| crystal | symmetry | case | method | result |
|---|---|---|---|---|
| monoclinic Tl₃SeF | P2₁/m, No. 11 | (010) surface plane, 4.2 Å film | HSE06 | calculated lowest direct bandgap 2.619 eV |
| monoclinic GaInTe₃ | Cc, No. 9 | (010) surface plane, 12.8 Å film | SCAN+rVV10 | calculated lowest direct bandgap 1.168 eV |
| rhombohedral B₄P₂AsSb | R3m, No. 160 | - | r2SCAN+D4 | calculated lowest direct bandgap 1.848 eV |
| trigonal NiPdK₂H₆ | P3̄m1, No. 164 | (112̄0) surface plane, 5.6 Å film | HSE06 | calculated lowest direct bandgap 0.830 eV |
| monoclinic Pb₃SSeTe | C2/m, No. 12 | (100) surface plane, 19.5 Å film | optB86b-vdW | calculated lowest direct bandgap 0.503 eV |
| tetragonal SnCd₃Se₄ | I4̄2m, No. 121 | (100) surface plane, 15.6 Å film | HSE06 | calculated lowest direct bandgap 0.631 eV |
| monoclinic Bi₂CaO₄ | C2/m, No. 12 | (001) surface plane, 12.2 Å film | HSE03 | calculated lowest direct bandgap 3.182 eV |
| monoclinic MoWSSe₃ | P2/m, No. 10 | - | r2SCAN+rVV10 | calculated lowest direct bandgap 1.371 eV |
| monoclinic HgN₂ | C2/m, No. 12 | (010) surface plane, 8.7 Å film | HSE03 | calculated lowest direct bandgap 2.259 eV |
| ScSeS | C2/m | (001) surface, 5.0 Å film | r²SCAN | calculated lowest direct bandgap 1.630 eV |
| Sr2ScSbO6 | - | (010) film, about 11 Å thick, with S for the outermost O | HISS+SOC | calculated lowest direct bandgap 2.612 eV |
| monoclinic ordered NaCl₀.₈Br₀.₂ | C2/m, No. 12 | - | TASK | calculated lowest direct bandgap 7.984 eV |
| Cd5S2Se3 | R3m | (11-20) surface, 8.5 Å film | HSE06 | calculated lowest direct bandgap 2.361 eV |
| RbHgF2Br | P21/m | (110) surface, 11.7 Å film | HSE06 | calculated lowest direct bandgap 3.891 eV |
| monoclinic In₅N₂P₃ | Cm, No. 8 | (010) surface plane, 7.8 Å film | LDA | calculated lowest direct bandgap 0.805 eV |
| tetragonal BiBaLi | P4/nmm, No. 129 | (100) surface plane, 10.0 Å film | HSE06 | calculated lowest direct bandgap 1.028 eV |
| orthorhombic Zn₂Cd₃S₃Se₂ | Imm2, No. 44 | (100) surface plane, 6.0 Å film | r2SCAN+rVV10 | calculated lowest direct bandgap 1.847 eV |
| AgBiF4 | P4/mmm | (101) surface, 13.0 Å film | HSE06 | calculated lowest direct bandgap 4.115 eV |
| rhombohedral cesium calcium iodide | R3̄c, No. 167 | - | PBEsol+D3 | calculated lowest direct bandgap 3.853 eV |
| orthorhombic GaB₂As₂Sb | Imm2, No. 44 | (100) surface plane, 3.5 Å film | r2SCAN+SOC | calculated lowest direct bandgap 1.568 eV |
| tetragonal Al₂CuAgTe₄ | I4̄2m, No. 121 | (100) surface plane, 6.1 Å film | HSEsol | calculated lowest direct bandgap 1.441 eV |
| trigonal MoW₂SiC₄ | P3m1, No. 156 | (112̄0) surface plane, 4.7 Å film | HISS+SOC | calculated lowest direct bandgap 0.523 eV |
| orthorhombic TaCuRb₂Se₄ | Fddd, No. 70 | - | r²SCAN | calculated lowest direct bandgap 2.388 eV |
| SiSn | P-3m1 | (10-10) surface, 3.7 Å film, hydrogen-capped | HSE06 | calculated lowest direct bandgap 2.337 eV; γ (relative to bulk and molecular H₂) 0.208 J/m² |